Computed values

subsurface O_i at the Si/Ti-terminated C54-TiSi2(131) surface (axes a < b < c, the most weakly bound atom of an adsorbed layer of 5.4 O atoms/nm² (4 per cell), with the others left on the surface, most stable site up to 2.15 Å deep) was studied in RPBE on rescaled rev-vdW-DF2 geometries (remark: the same calculation in rev-vdW-DF2 missed its lab check on pure metals; metastable, as a structure with another adatom moved lies lower), where its energy relative to the adsorbed state O* equals 1.89 eV.